With a collision-limit estimate on ωB97M-V//PBE0-D3(BJ) with Lindemann falloff, we obtain for the gas-phase reaction Sc(Me-amd)Cp2 → Sc(CH3NC(CH3)NCH2)Cp2 + H (Me-amd: N,N'-dimethylacetamidinate) (remark: not checked against measurements) a log10 of an upper bound on the rate constant in s⁻¹ at 300 °C, in 100 Pa of N2 of -16.1.
Calculations on a C atom (bonded to 3 H and Si; one of 3 alike) of intact adsorbed SiMe3(OMe) on Cu(111) (clean surface) (adsorption density 1.14 nm⁻²) with r2SCAN ΔSCF on r2SCAN+rVV10 geometries (remark: not checked against measurements) yield an initial-state part of the C 1s shift (relative to C bonded to 3 H and Si in gaseous SiMe3(OMe), after adding the adsorbate-free surface's work function) of 1.15 eV.
Calculations on an O atom (bonded to 1 In, 1 Ga and 1 Zn; to 1 In, 1 Ga and 2 Zn without the defect; 1.77 Å from the defect) at interstitial H (charge +1; as a hydroxyl; nearest metals Ga at 2.4 Å, Zn at 2.5 Å, Zn at 2.6 Å, Zn at 2.8 Å and Ga at 2.9 Å) in amorphous InGaZnO_x (In/Ga/Zn molar ratio 1/1/2) with r2SCAN meta-GGA (remark: not checked against measurements; a learned potential made the glass; without the cell's charged background, about 0.2 eV higher per unit of positive charge; with the core hole its sign may differ) yield an O 1s XPS binding energy shift (initial-state approximation) referenced to the mean of all O sites in the defect-free film of 0.24 eV and a ΔEB(O 1s, initial state) with respect to the same site in the defect-free cell of 0.11 eV.
With PBE0-D3(BJ) on r2SCAN+rVV10 geometries, we obtain for the reaction Si-N + H2S → Si-SH + H-N of one molecule with one Si-N bond in hydrogenated amorphous silicon carbonitride (SiCN:H) with 39% H (modelled as Si36N22C28H54) (at one 1.75 Å bond picked as typical, with the attacked Si bonded to 1 N and 3 C, and the leaving N to 3 Si at angles of 119° and 143° to the bond) (remark: not checked against measurements; the glass is a bond-switching model) an encounter complex energy relative to the infinitely separated molecule and glass of -0.31 eV.
With ωB97M-V//r2SCAN+rVV10, we obtain for the reaction O-Hf(NEtMe)3* + N2H4 → O-Hf(NEtMe)2(NHNH2)* + HNEtMe (co-reactant's ligand exchange; following O-H* + Hf(NEtMe)4 → O-Hf(NEtMe)3* + HNEtMe; the grafted Hf is bonded to one O and one OH of the surface) on hydroxylated (101) surface of α-cristobalite SiO2, 4.9 OH nm⁻², all single silanols (surface cell area 1.63 nm²) (remark: not checked against measurements; includes a rearrangement after desorption; other bonds change too) an energy cost of desorbing the gaseous product from the surface of -0.05 eV.
Calculations on polar orthorhombic (Pca21) Hf0.5Zr0.5O2 with La on 6.25% of the cation sites and Ta on 6.25% of the cation sites (stress-free, one quasi-random Hf14Zr14La2Ta2O64 cell, uniform polarization reversal with oxygen crossing the cation planes, through Pbcm) with DFT-LDA (remark: the same calculation in r2SCAN+rVV10 missed its lab check; real films switch at far lower fields) yield an Ec,int from the path's maximum slope, forward direction of 17.1 MV/cm and an intrinsic coercive field from the maximum slope of the switching path, backward of 16.3 MV/cm.
With HSE06-D3(BJ)//r2SCAN+rVV10, we obtain for the reaction [C4H12NSi]* + Hf(NMe2)4 → NMe2* + [C4H12NSi]Hf(NMe2)3* (Hf(NMe2)4 = tetrakis(dimethylamido)hafnium) at a full inhibitor layer of (dimethylamino)trimethylsilane (bound by SiMe3(NMe2) → SiC4H12N* + CH3*; 0.9 per nm²) on bare a-Al2O3 (1.11 nm² surface unit cell) (remark: not checked against measurements; a higher saddle may lie on the way; an unconfirmed saddle; one patch of a glass that a learned potential made) a ΔE‡ relative to the separated reactants of -0.08 eV and a ΔE‡ (from the adsorbed state) of 1.22 eV.
Calculations on the band of the Ge-B stretch of BH2 bonded to two Ge (mixed with the skeletal bend at GeH bonded to B, Ge and two Si; the higher in wavenumber of 2 such; one mode per cell) at the reacting site after the step BH3(g) → BH2* + H* (at the two atoms of one dimer (bare Ge and bare Ge)) on clean Si(001)-(2×1) surface (2.4 nm² supercell) with r2SCAN+rVV10 (remark: the product may have lower forms) yield an average bond length for the stretching mode of 1.980 angstrom, a longitudinal Cartesian force constant between the bonded atoms of 11.8 eV/Å² and a fraction of the band's vibrational character from the assigned motion of 58 %.
With PBEsol ΔSCF on r2SCAN+rVV10 geometries, we obtain for a C atom (bonded to 2 H, C and S) of intact adsorbed BuSH on O(2×1)/Mo(110) with threefold-hollow adsorption at θ_O = 0.5 (adsorption density 0.89 nm⁻²) (remark: its lab check passed, but had no case like this; at best metastable, as a reacted form is lower) a BE(C 1s) relative to the Fermi edge with single-line experimental calibration of 285.25 eV.
With r2SCAN+rVV10//rev-vdW-DF2, we obtain for tetragonal V8O (vanadium oxide) (space group P4_2/mnm) (remark: not checked against measurements; open d shells are described poorly without a U) a ΔfG at T = 200 °C, harmonic, referenced to V(s) + O2(g) at p(O2) = 1 bar of -0.478 eV atom⁻¹, a ΔfG at T = 300 °C, harmonic, referenced to V(s) + O2(g) at p(O2) = 1 bar of -0.461 eV atom⁻¹ and a ΔfG at T = 400 °C, harmonic, referenced to V(s) + O2(g) at p(O2) = 1 bar of -0.445 eV atom⁻¹.
With r2SCAN+rVV10, we obtain for the reaction SiMe3(NMe2) → SiMe3* + NMe2* (dissociative adsorption) on bare hexagonal La2O3(0001) (1.20 nm² cell) a new Si-O bond length in the product of 1.66 angstrom and a new N-La bond length in the product of 2.54 angstrom.
Calculations on the reaction SiH2Cl2(g) → SiH2Cl* + Cl* (dissociative adsorption; SiH2Cl goes to the Ge atom and Cl to the Si atom) at two neighbouring rebonded atoms at a step's foot (bare Si and bare Ge) on otherwise H-passivated Si(001)-2×1 surface with rebonded SB steps (surface cell area 4.73 nm²) with r2SCAN+rVV10 yield a new Si-Ge bond length in the product of 2.37 angstrom and a new Cl-Si bond length in the product of 2.09 angstrom.
With HSE06 hybrid DFT, we obtain for the F-H pair (F_{O}–H_{i}) in monoclinic Ga2O3 (most stable configuration of each charge state) (remark: not checked against measurements) a relaxation volume of the defect with charge 0 of 7.1 Å^3, a strain derivative of the formation energy in charge state 0 under tensile biaxial strain in the (001) plane of -37 meV/% and a ∂E_form/∂ε for [100] uniaxial loading with free lateral relaxation, tensile strain positive, charge 0 of -28 meV/%.
With B2GP-PLYP-D3(BJ)//ωB97X-D3(BJ), we obtain for the CH3⁺ + C2F5 + 2e⁻ fragmentation channel of gas-phase CF3CF2CH3 under electron impact (parent molecule: 1,1,1,2,2-pentafluoropropane) (remark: this method's mean absolute error is over its lab check's limit) a minimum energy thermochemically required for the reaction at 0 K of 13.91 eV.
Calculations on a Ga atom (with a share of the trapped electrons; neighbours O at 1.82, 1.90 and 1.92 Å; nearest metal Ga at 2.36 Å; 2.64 Å from the defect) at an O vacancy (charge 0; the missing O was bonded to 1 Ga and 3 Zn; nearest metals Zn at 2.1 Å, Zn at 2.1 Å, Zn at 2.5 Å, Ga at 2.6 Å and Ga at 3.1 Å) in amorphous InGaZnO_x (In/Ga/Zn molar ratio 1/3/6) with HSE06 on r2SCAN geometries (remark: such values missed their lab check; a learned potential made the glass; the sign means little, as η is near 1) yield a nuclear quadrupole coupling constant C_Q of ⁷¹Ga of -22.7 MHz and an asymmetry parameter η of the electric field gradient tensor of 0.97.
With CCSD(T)//ωB97X-D3(BJ), we obtain for the loss of Cl⁻ from WCl(NH2) on gas-phase electron attachment to leave neutral W(NH2) (remark: not checked against measurements; a ground state's spin is unsure) a minimum energy thermochemically required for the reaction at 0 K of 0.99 eV.
With r2SCAN+rVV10, we obtain for the monoclinic P21/c phase of HfO2 with 12.5% substitutional V on the cation sublattice, compensated by vacancies on 3.12% of the same sublattice (zero stress, one Hf27V4O64 special quasirandom structure (SQS)) a V effective coordination number of 4.1, an average bond distance of V to its bonded neighbors of 1.776 angstrom, a Hf effective coordination number of 6.5, an average bond distance of Hf to its bonded neighbors of 2.115 angstrom, an O effective coordination number of 2.9 and an average bond distance of O to its bonded neighbors of 2.047 angstrom.
Calculations on a Ga atom (bonded to 5 O at 1.82 to 2.21 Å) in amorphous InGaZnO_x (In/Ga/Zn molar ratio 1/3/2) (no defects, quench #4) with HSE06 on r2SCAN geometries (remark: such values missed their lab check; a learned potential made the glass) yield a nuclear quadrupole coupling constant C_Q of ⁷¹Ga of 26.8 MHz.
Calculations on an M-phase (P21/c) HfO2 (001) film with 6 layers of metal ions and vacuum on both sides (substitutional NH on O sites, 1 per side per 26 Å² cell) with r2SCAN+rVV10 (remark: not checked against measurements) yield an average bond length of 4-fold coordinated surface O of 2.22 angstrom and a mean net Bader charge of surface O coordinated to 4 metal atoms of -1.37 e.
With B2GP-PLYP-D3(BJ)//ωB97X-D3(BJ), we obtain for gaseous CuH(hfac) (name: (hexafluoroacetylacetonato)hydridocopper) (remark: not checked against measurements) a VIE of 10.26 eV and a first adiabatic ionization energy (cation relaxes to a rearranged structure) of 6.65 eV.
Calculations on the reaction Al(CH3)* → Al* + CH3* on Al-terminated θ-CuAl2(001) with harmonic transition-state theory on RPBE//rev-vdW-DF2 yield a log10 of the rate constant of the forward reaction in s⁻¹ at 200 °C of 7.1, a log10 of the rate constant of the forward reaction in s⁻¹ at 300 °C of 7.9, a log10 of the rate constant of the forward reaction in s⁻¹ at 400 °C of 8.5 and a common logarithm of the rate constant of the back reaction in s⁻¹ per site, at 300 °C and unit coverages of 7.0.
With transition-state theory on r2SCAN+rVV10, we obtain for the reaction Hf(NMe2)4 → C8H23HfN4* + H* (by C-H scission; Hf(NMe2)4 = tetrakis(dimethylamido)hafnium) at a full inhibitor layer of iodoethane (bound by EtI → C2H4* + I* + ½ H2; 2.5 per nm²), less one molecule per cell, on bare Ru(0001) slab (in-plane cell area 1.57 nm², pressure of the gas 10 Pa) (remark: not checked against measurements; the inhibitors move aside, over an unknown barrier; with estimated vibrations) an Arrhenius activation energy for reaction from the adsorbed state (250 °C) of 0.55 eV, a lg(A/s⁻¹) for the forward reaction of the adsorbed reactant, T = 250 °C of 13.1, a common logarithm of the forward reaction rate coefficient (per second, from the adsorbed state) at 250 °C of 7.8 and a log10 of the reactive sticking probability at 250 °C of -2.6.
With rev-vdW-DF2, we obtain for the reaction Sc(N(CH3)2)3(g) + 3 [Al(CH3)2Cl]2(g) + 3 H2(g) → Al3Sc(s) + 3 Al(CH3)Cl2(g) + 3 HCN(g) + 12 CH4(g) (remark: this method missed its lab check, putting depositions too far uphill) a reaction energy without zero-point or thermal corrections of 1.32 eV, a reaction Gibbs energy at 200 °C with all gaseous species at partial pressures of 1 bar of -5.76 eV, a reaction Gibbs energy at 300 °C with all gaseous species at partial pressures of 1 bar of -7.19 eV and a reaction Gibbs energy at 400 °C with all gaseous species at partial pressures of 1 bar of -8.58 eV.
Calculations on the Ga2S3 analogue of monolayer α-In2Se3 (coherent single-domain switching under -2% biaxial strain, lattice vectors fixed) with HSE06 on r2SCAN+rVV10 geometries (remark: not checked against measurements; not at this method's own saddle) yield a switching barrier of 107.53 meV per 5-atom cell.